Calculations on PtRbO₆I (space group P312) (+1.6% (112̄0) biaxial strain) with N12-SX yield a calculated smallest direct gap of 3.902 eV.